- 3C-carborundum in F-43m, W<sub>C</sub> center, q = +2, W displaced from the lattice site after relaxation: HSE06 (partly with r2SCAN force constants) + T-matrix (remark: not checked against measurements; the defect's scattering is probably a little low; a charged defect's resonance can depend on the cell's size; from a small supercell, whose images affect the defect strongly) lowest resonant phonon-scattering frequency, sharp or broad, from the scattering phase shifts 3.6 THz